Computed values

According to r2SCAN meta-GGA, Ba3Rh2Ga9 [Immm] has a density of states at the Fermi level of 0.35 per eV per atom. According to r2SCAN meta-GGA, Sc4Pt7Si2 [Pbam] has a density of states at the Fermi level of 0.38 per eV per atom.